First-principles data

## Nb-substituted beta-Ga₂O₃ (C2/m, Ga-site fraction 2.5%, dopant concentration 9.5×10²⁰ cm⁻³), periodically repeated neutral dopants, site with 6 O neighbors and point symmetry m, r2SCAN lattice constants of the pristine host, no SOC
LAK on r2SCAN geometries results
remark: the same calculation in HSE06 missed its lab check; dopant states pin the Fermi level, so the carrier count is an estimate
theoretical change in the band gap on doping (between the host-like band edges): 0.103 eV

## W-doped InGaZnO₄ (R3m, 25% of In sites substituted, 3.1×10²¹ cm⁻³), ordered uncharged dopants in a crystal with separate gallium and zinc layers, r2SCAN-optimized lattice of the undoped material, spin-orbit effects ignored
HSE06 on r2SCAN geometries results
remark: this method missed its lab check; dopant states pin the Fermi level, so the carrier count is an estimate
theoretical change in the band gap on doping (between the host-like band edges): 0.298 eV

## P63mc 4H-SiC with 2.78% P occupancy of the Si sublattice (1.3×10²¹ cm⁻³), ordered array of neutral impurities on quasi-cubic (k) sites, 4 nearest-neighbor C, pure host's r2SCAN lattice, local symmetry 3m, spin-orbit coupling neglected
TASK on r2SCAN geometries results
remark: the same calculation in HSE06 missed its lab check; another form is close in energy, and other methods may prefer it
theoretical change in the band gap on doping (between the host-like band edges): -0.046 eV

## In₂O₃:Sb (Ia-3, [Sb] = 9.5×10²⁰ cm⁻³, 3.12% of In sites), neutral dopants periodically arranged on sites of symmetry -3 with 6-fold oxygen coordination, undoped lattice constants from r2SCAN, SOC omitted
r2SCAN results
remark: the same calculation in HSE06 missed its lab check; another form is close in energy, and other methods may prefer it
theoretical change in the band gap on doping (between the host-like band edges): -0.159 eV